Computed values

Within transition-state theory on PBEsol, a single Mg adatom at a square-microfacet (A-type) step on the Hf(0001) surface (remark: the same calculation in r2SCAN+rVV10 missed its lab check on barriers; the prefactor is assumed, and may be tenfold off) is found to have a single-path rate of adatom descent at the step via atomic exchange at 25 °C of 2.1e-06 s⁻¹, a single-path rate of adatom descent at the step via atomic exchange at 100 °C of 0.0091 s⁻¹, a single-path rate of adatom descent at the step via atomic exchange at 250 °C of 130 s⁻¹ and a single-path rate of adatom descent at the step via atomic exchange at 400 °C of 26000 s⁻¹.
Within transition-state theory on RPBE with r2SCAN+rVV10's prefactor, a single Rh adatom at a close-packed step of Ag(100) (remark: the same calculation in r2SCAN+rVV10 missed its lab check on barriers; the adatom is metastable, as it's lower once it enters or rearranges the surface; the prefactor is assumed, and may be tenfold off) is found to have a single-path rate of adatom descent at the step via atomic exchange at 25 °C of 8.4e+07 s⁻¹, a single-path rate of adatom descent at the step via atomic exchange at 100 °C of 7.2e+08 s⁻¹, a single-path rate of adatom descent at the step via atomic exchange at 250 °C of 8.4e+09 s⁻¹ and a single-path rate of adatom descent at the step via atomic exchange at 400 °C of 3.3e+10 s⁻¹.
Within transition-state theory on PBEsol, a single Ta adatom at an A step (with a square microfacet) of Ru(0001) (remark: the same calculation in r2SCAN+rVV10 missed its lab check on barriers; the prefactor is assumed, and may be tenfold off) is found to have a single-path rate of adatom descent at the step via atomic exchange at 25 °C of 2.1e+06 s⁻¹, a single-path rate of adatom descent at the step via atomic exchange at 100 °C of 3.4e+07 s⁻¹, a single-path rate of adatom descent at the step via atomic exchange at 250 °C of 7.9e+08 s⁻¹ and a single-path rate of adatom descent at the step via atomic exchange at 400 °C of 4.6e+09 s⁻¹.
Within transition-state theory on r2SCAN+rVV10 with PBEsol's prefactor, an isolated Rh adatom at a close-packed step edge of Nb(110) (remark: this method missed its lab check on barriers; the program warned about an electronic state; the slab's magnetism may be an artefact; the prefactor is assumed, and may be tenfold off) is found to have a single-path rate of adatom descent at the step via atomic exchange at 25 °C of 2400 s⁻¹, a single-path rate of adatom descent at the step via atomic exchange at 100 °C of 140000 s⁻¹, a single-path rate of adatom descent at the step via atomic exchange at 250 °C of 1.5e+07 s⁻¹ and a single-path rate of adatom descent at the step via atomic exchange at 400 °C of 1.9e+08 s⁻¹.
a single Sn adatom at a close-packed step of Cu(100) was studied in transition-state theory on PBEsol with r2SCAN+rVV10's prefactor (remark: the same calculation in r2SCAN+rVV10 missed its lab check on barriers; the prefactor is assumed, and may be tenfold off), where its single-path rate of adatom descent at the step via atomic exchange at 25 °C equals 19000 s⁻¹, its single-path rate of adatom descent at the step via atomic exchange at 100 °C equals 810000 s⁻¹, its single-path rate of adatom descent at the step via atomic exchange at 250 °C equals 5.7e+07 s⁻¹ and its single-path rate of adatom descent at the step via atomic exchange at 400 °C equals 6.1e+08 s⁻¹.
a lone Al adatom on stepped Rh(111) at the B step (triangular microfacet) was studied in transition-state theory on PBEsol (remark: the same calculation in r2SCAN+rVV10 missed its lab check on barriers; the prefactor is assumed, and may be tenfold off), where its single-path rate of adatom descent at the step via atomic exchange at 25 °C equals 480000 s⁻¹, its single-path rate of adatom descent at the step via atomic exchange at 100 °C equals 1.2e+07 s⁻¹, its single-path rate of adatom descent at the step via atomic exchange at 250 °C equals 4.5e+08 s⁻¹ and its single-path rate of adatom descent at the step via atomic exchange at 400 °C equals 3.4e+09 s⁻¹.
a single Cr adatom at an A step (with a square microfacet) of Ir(111) was studied in transition-state theory on PBEsol with r2SCAN+rVV10's prefactor (remark: the same calculation in r2SCAN+rVV10 missed its lab check on barriers; the prefactor is assumed, and may be tenfold off), where its single-path rate of adatom descent at the step via atomic exchange at 25 °C equals 0.088 s⁻¹, its single-path rate of adatom descent at the step via atomic exchange at 100 °C equals 44 s⁻¹, its single-path rate of adatom descent at the step via atomic exchange at 250 °C equals 53000 s⁻¹ and its single-path rate of adatom descent at the step via atomic exchange at 400 °C equals 2.7e+06 s⁻¹.